NiAs-type NiBi (P63/mmc), +1.6% biaxial strain in the (11-20) plane, other dimensions held
functional: MACE-MPA-0 (machine-learned potential)
E_strain: 5.898 meV atom⁻¹
average in-plane normal stress (+ tensile, − compressive): 2.856 GPa